DFT results

Calculations on gaseous TaF2 (name: tantalum difluoride) with ωB97M-V//ωB97X-D3(BJ) (remark: a ground state's spin is unsure) yield a Ta 5d contribution to the orbital from which the electron is removed in vertical ionisation of 97 % and an RMS radius of the vertically ionized orbital of 1.3 Å.